First-principles data

Neutral Ir_Ni in tetragonal W2Ir9Ni (P4/mmm, no. 123) (48-atom cell) was studied in DFT-HSE06, where its N(E) within ~0.4 eV of E_F equals 0.460 states/eV per atom.

Bi_Ta (next to 3 Se and 3 Te) in trigonal TaWSe3Te (P3m1, no. 156) (1 in 8) was studied in TM (remark: doubtful: the cells may differ in a second way, such as a distortion that only some of them made, so their differences needn't come from the stated change), where its N(E) within ~0.4 eV of E_F equals 0.348 states/eV per atom.

Neutral Vac_Zr (14-fold site) in hexagonal Zr6MnIn2 (P-62m, no. 189) (27-atom cell) was studied in DFT-r2SCAN, where its N(E) within ~0.4 eV of E_F equals 0.955 states/eV per atom.

Within AM05, Ga_Al in hexagonal Ti2Cu3Al (P63/mmc, no. 194) (1 in 6) is found to have a N(E) within ~0.4 eV of E_F of 0.951 states/eV per atom, a spin polarization near E_F of 17.70 %, a total spin magnetic moment of the cell of 15.98 Bohr magnetons and a largest atomic spin magnetic moment of 0.951 Bohr magnetons.

Neutral Vac_C (site 2 of 4) in triclinic Si7C4Ge3 (P1, no. 1) (28-atom cell) was studied in GFN1-xTB (tight binding), where its N(E) within ~0.4 eV of E_F equals 0.101 states/eV per atom.

Within DFT-PBEsol, monoclinic W5Mo7 (C2/m, no. 12) (remark: doubtful) is found to have a N(E) within ~0.4 eV of E_F of 0.551 states/eV per atom.

Te_Se (site 2 of 4) in monoclinic TiHf2TaSe8 (P2/m, no. 10) (1 in 16) was studied in r2SCAN+rVV10+SOC, where its N(E) within ~0.4 eV of E_F equals 0.344 states/eV per atom.

Within r2SCAN+rVV10, a neutral V vacancy (8-fold site) in V5P3N (P63/mcm) (36-atom cell) is found to have a N(E) within ~0.4 eV of E_F of 0.747 states/eV per atom.

Within DFT-HSE06, neutral Vac_Ba in tetragonal Ba2CaRuO6 (I4/m, no. 87) (30-atom cell) (remark: not the ground state) is found to have a N(E) within ~0.4 eV of E_F of 0.071 states/eV per atom, a spin polarization near E_F of 84.44 %, a total spin magnetic moment of the cell of 4 Bohr magnetons and a largest atomic spin magnetic moment of 1.149 Bohr magnetons.

Within HSE12s, Cu substituting for Co (next to 4 Co, 4 Mn and 4 Ni) in Mn2Co3Ni3 (P4mm) (16.7% Cu) (remark: doubtful: the cell isn't fully relaxed) is found to have a N(E) within ~0.4 eV of E_F of 0.289 states/eV per atom, a spin polarization near E_F of -25.26 %, a total spin magnetic moment of the cell of 32.78 Bohr magnetons and a largest atomic spin magnetic moment of 4.343 Bohr magnetons.

Within DFT-r2SCAN, tetragonal palladium monoselenide (P42/m, no. 84) is found to have a N(E) within ~0.4 eV of E_F of 0.304 states/eV per atom.

A neutral H interstitial in Mg3GaSn4 (Pmmm) (32-atom cell) was studied in DFT-r2SCAN, where its N(E) within ~0.4 eV of E_F equals 0.394 states/eV per atom.

Within HSE03, neutral Au_i in rhombohedral Au2Ni3Sn2 (R-3m, no. 166) (28-atom cell) is found to have a N(E) within ~0.4 eV of E_F of 0.337 states/eV per atom.

Bi substituting for Si in Pd13Si2 (P-1) (1 in 4) was studied in vdW-DF2, where its N(E) within ~0.4 eV of E_F equals 0.884 states/eV per atom.

Within MS1, neutral Vac_Ti (next to 2 Ga, 8 Ti and 2 Zn) in tetragonal Ti6ZnGa (P4/mmm, no. 123) (32-atom cell) is found to have a N(E) within ~0.4 eV of E_F of 1.137 states/eV per atom.

Within MVS, cubic WFe4Zn (F-43m, no. 216) is found to have a N(E) within ~0.4 eV of E_F of 0.580 states/eV per atom, a spin polarization near E_F of 8.90 % and a largest atomic spin magnetic moment of 2.423 Bohr magnetons.